SrH2S2 [P-3m1], sheet, 2 layers by r²SCAN+D4 -> computed bandgap 4.26 eV
Sc5Ga2Te [Fmmm] by DFT (r2SCAN) -> N(E) within ~0.4 eV of E_F 1.097 states/eV per atom